First-principles data

## niobium-doped WSe2 with a dopant concentration of 10^19.7 cm⁻³, annealed at 650 °C after growth at 675 °C, an anion share of 0.6 and a hydrogen partial pressure of 10^−0.5 bar
VASP (PBEsol with hybrid band edges) results
log10 hole carrier concentration (cm-3): 18.88
acceptor level EA: 0.139 eV
thermodynamic supersaturation: -0.395 eV

## Bi2Ti2O7 (Fd-3m)
r2SCAN meta-GGA results
formation energy from the elements: -2.38 eV/atom

## NaZn3AlS5 (Pmn21)
r²SCAN+rVV10 results
formation energy from the elements: -1.12 eV/atom

## (001)-oriented CsOs2P2 surface (I4/mmm), another cut
DFT (PBE) results
surface energy per unit area: 0.52 J m⁻²

## Si, doped with 10^17.5 cm⁻³ Ga, grown at 720 °C
HSE (25% exact exchange in Si, 33% in Ge) defect energies with mass action results
log10 hole carrier concentration (cm-3): 17.42

## BaAu2I4 (I41/a)
r²SCAN+rVV10 results
cell volume per atom: 37.7 Å3/atom

## (10-10)-oriented GdIr2P surface (P6222)
RPBE results
E_ads(N) from RPBE: -0.18 eV
E_ads(O) from RPBE: -0.83 eV
difference in energy of adsorption (N minus O) at the GGA-RPBE level: 0.65 eV

## Cu–0.15 at.% Nb alloy (120 nm grain size, Σ5(310) GBs)
PBE activation and segregation energies in a Korhonen-type stress, solute and void model results
log10 of the time-to-failure (TTF) in h: 6.42

## CuSb2Se4 (P-3m1)
DFT (PBE) results
cell volume per atom: 26.9 Å3/atom

## AlHF2 (Cc)
r²SCAN+rVV10 results
cell volume per atom: 9.9 Å3/atom

## In2O3: In2O3 with 3 O removed, in charge state +2, structure 61d4c4
Our DFT code (PBEsol) results
relative energy (starting structure = 0): 0.12 eV

## Rh2VTe4 (C2/m)
r2SCAN meta-GGA results
magnetic moment: 0.00 Bohr magnetons per atom